First-principles data

We ran DFT (PBEsol) on Zr₃Al (No. 221) and found that its magnetic moment per atom is 0.00 μ_B/atom. We ran DFT (PBE) on NaLiYbIn₄ (No. 187) and found that its magnetic moment per atom is 0.00 μ_B/atom. We ran r2SCAN+rVV10 on RbWO₂F₂ (No. 123) (remark: the magnetic order is undecided) and found that its magnetic moment per atom is 0.14 μ_B/atom. We ran HSE06 hybrid DFT on ZnGaGeP3 (Cm) and found that its magnetic moment per atom is 0.00 μ_B/atom. When Cs₄K₂Pd₃C₆ (No. 157) is calculated with r2SCAN meta-GGA, the magnetic moment per atom is 0.00 μ_B/atom. We ran r2SCAN meta-GGA on LaMgNi4 (F-43m) (remark: the magnetic order is undecided) and found that its magnetic moment per atom is 0.12 μ_B/atom. We ran r2SCAN meta-GGA on CsRbO₂ (No. 194) and found that its magnetic moment per atom is 0.00 μ_B/atom. We ran r2SCAN+rVV10 on Mg₂ZnCl₆ (No. 162) and found that its magnetic moment per atom is 0.00 μ_B/atom. We ran r2SCAN meta-GGA on BaW2P2 (P-6m2) and found that its magnetic moment per atom is 0.00 μ_B/atom. When NaLu₂AgO₄ (No. 164) is calculated with r2SCAN meta-GGA, the magnetic moment per atom is 0.00 μ_B/atom. We ran HSE06 hybrid DFT on K₂In₂SnO₆ (No. 12) and found that its magnetic moment per atom is 0.00 μ_B/atom. When Ti₃P (No. 82) is calculated with r2SCAN+rVV10, the magnetic moment per atom is 0.00 μ_B/atom. We ran r2SCAN meta-GGA on LaNiGe₃ (No. 107) and found that its magnetic moment per atom is 0.00 μ_B/atom. We ran r2SCAN meta-GGA on MoPd4 (I4/m) and found that its magnetic moment per atom is 0.00 μ_B/atom. We ran r2SCAN meta-GGA on YPtIn₂ (No. 63) and found that its magnetic moment per atom is 0.00 μ_B/atom. We ran r2SCAN+rVV10 on BeWN₂ (No. 160) and found that its magnetic moment per atom is 0.00 μ_B/atom. We ran r2SCAN+D4 on Bi2Ti2S5 (P-6m2) and found that its magnetic moment per atom is 0.00 μ_B/atom. When Li2CoF4 (C2/m) is calculated with r2SCAN+U (remark: the magnetic order is undecided), the magnetic moment per atom is 0.43 μ_B/atom. We ran r2SCAN+rVV10 on Th₂PoTe (No. 225) and found that its magnetic moment per atom is 0.00 μ_B/atom. When AgNO₃·H₂O (No. 5) is calculated with r2SCAN+rVV10, the magnetic moment per atom is 0.00 μ_B/atom. We ran r2SCAN+rVV10 on PdPtAgH (No. 156) and found that its magnetic moment per atom is 0.00 μ_B/atom. We ran r2SCAN meta-GGA on NaCaVO₄ (No. 63) and found that its magnetic moment per atom is 0.00 μ_B/atom. When RbMgPS₄ (No. 82) is calculated with r2SCAN+rVV10, the magnetic moment per atom is 0.00 μ_B/atom. When O1-LiTiS₂ is calculated with r2SCAN+rVV10 (remark: the magnetic order is undecided), the magnetic moment per atom is 0.21 μ_B/atom.